Simulation summary

When MgZrPt4Zn2 (space group P4/mmm) is calculated with DFT-r2SCAN, the nearest neighbours (Mg–Pt) is 2.72 Å, the nearest neighbours (Pt–Zn) is 2.72 Å and the nearest neighbours (Zr–Pt) is 2.76 Å.
When TlCuMnTe2 (space group I-4m2) is calculated with r²SCAN+rVV10, the nearest neighbours (Cu–Te) is 2.68 Å, the nearest neighbours (Mn–Te) is 2.68 Å and the nearest neighbours (Tl–Te) is 3.60 Å.